Computed values

compound & space group & functional & remark & energy of mixing ΔE_mix (reference states: Ba2ZrSnO6 and Sr2ZrSnO6, both in space group P4/mmm) [meV per atom] \\
\hline
BaSrZrSnO6 & I4/mmm & MACE-MPA-0 (machine-learned potential) & doubtful: the cell and its end members may not have kept one structure & 2.641 \\